1. MgSc8In22TcS48 (space group R3, No. 146), element: S: r2SCAN, initial state alone mean initial-state estimate of the S 2p3/2 binding energy 159.82 eV, range of the initial-state estimates of S 2p3/2 over the sites 0.42 eV